elementary step CHNH* + * → HCN* + H* on Ru(10-15)
functional: rev-vdW-DF2
remark: not checked against measurements
reaction energy at infinite separation of the adsorbed species: -0.39 eV

adsorbate reaction HI* + Br* ⟶ HBr* + I* on the (110) surface of molybdenum
functional: optB88-vdW//rev-vdW-DF2
remark: not checked against measurements
reaction energy at infinite separation of the adsorbed species: 0.12 eV

amorphous SiO2 with 4.1 OH per nm², carrying the product of O-H* + Mo(PhEt)2 → O-Mo(PhEt)(PhEt·H)*, reaction Mo(PhEt)(PhEt·H)* + H2 → MoH(PhEt)(PhEt·H)* + H* (with that H on an atom that held the fragment), 1.45 nm² cell
functional: optB88-vdW//r2SCAN+rVV10
remark: not checked against measurements; a product has no bond to the surface, and might desorb; a structure isn't fully relaxed; one patch of a glass that a learned potential made; other bonds change too; the precursor's own reaction is doubtful; the slab has a lower form
reaction energy from the separated reactants to the adsorbed products: 0.01 eV

dissociation of adsorbed Si2H6 into 2 adsorbed SiH3 on Ir(111) at a Si precoverage of 7.8 nm⁻², 1.03 nm² cell
functional: optB88-vdW//rev-vdW-DF2
remark: not checked against measurements
reaction energy at infinite separation of the adsorbed species: -1.22 eV

reaction Rh(cod)(Cp)* + O* → Rh(cod)* + cyclo[CH(O)CHCHCHCH]* on Rh(111), cod: 1,5-cyclooctadiene
functional: rev-vdW-DF2
remark: this method puts whole depositions too far uphill
reaction energy at infinite separation of the adsorbed species: -1.06 eV